First-principles data

Crystal; Space group; System; Functional; Result
Y2Zn4GaAl3; P-4m2, no. 115; tin-on-gallium substitution (Sn_Ga), 1 out of 4; r2SCAN+SOC; density of states within about 0.4 eV of the Fermi energy 0.215 states/eV per atom
KLaTa2O6; Fm-3m, no. 225; -; DFT-HSE06; density of states within about 0.4 eV of the Fermi energy 0.254 states/eV per atom
Sc3HfAl8; R3m; -; WC; density of states within about 0.4 eV of the Fermi energy 0.503 states/eV per atom
Co6PdPt3Ni6; Fmm2, no. 42; -; DFT-PBEsol; "density of states within about 0.4 eV of the Fermi energy 1.256 states/eV per atom; spin polarization near E_F -62.83 %; maximum local spin moment 1.809 Bohr magnetons; mixing energy relative to Co3Pt2Ni3 and Co3Pd2Ni3 in the Pmmm structure -1.992 meV/atom"
HfPt3Se5Te3; P3m1, no. 156; -; rVV10; density of states within about 0.4 eV of the Fermi energy 0.343 states/eV per atom
Sr2MgAg3Bi4; C222, no. 21; calcium-on-strontium substitution (Ca_Sr), 1 out of 6; mBEEF; density of states within about 0.4 eV of the Fermi energy 0.157 states/eV per atom
Zr3CN2; P-6m2, no. 187; silicon-on-carbon substitution (Si_C), 1 out of 6; DFT-PBEsol; density of states within about 0.4 eV of the Fermi energy 0.280 states/eV per atom
Zr3IrGa5; P31m; neutral Zr vacancy, 27-atom cell; HISS; density of states within about 0.4 eV of the Fermi energy 0.226 states/eV per atom
La6In2NO; Fm-3m, no. 225; -; HSEsol; density of states within about 0.4 eV of the Fermi energy 0.401 states/eV per atom
BaAg2Al; P63/mmc; -; DFT-HSE06; density of states within about 0.4 eV of the Fermi energy 0.466 states/eV per atom
TaCo4; I4/m; -; DFT-r2SCAN; "density of states within about 0.4 eV of the Fermi energy 0.862 states/eV per atom; spin polarization near E_F -50.17 %; maximum local spin moment 1.507 Bohr magnetons"
Y3AlS; R-3m, no. 166; -; vdW-DF2; density of states within about 0.4 eV of the Fermi energy 0.703 states/eV per atom